DFT results

compound  space group  system  functional  defect formation enthalpy with the Fermi energy at midgap [eV]
Cd4SeS3  Pmn21  S antisite on the Cd site, under growth conditions most conducive to the defect, on the 2a site at (0, 0.82, 0.48)  r2SCAN+rVV10 with HSE06 band edges  2.21